Simulation summary

compound, system, theory, remark, "core-level Hf 4f7/2 binding energy (from the vacuum level of the adsorbate-free surface, calibrated to one measured line) [eV]"
non-crystalline HfO2 carrying 6.7 OH per nm² of surface, "surface Hf atom (bonded to 6 O, and to C of the adsorbate; 3.8 Å below the adsorbate-free surface's top heavy atom) beside intact adsorbed CF2, surface coverage 0.84 nm⁻²", PBEsol ΔSCF on r2SCAN+rVV10 geometries, "its lab check passed, but had no case like this; one small patch, and a learned potential made the glass; partly dissociated, with a bond stretched by over 18%; its calibration, in a metal, may not carry over; at best metastable, as a reacted form is lower; a bond of the surface opens; less sure for a transition metal in a compound", 20.17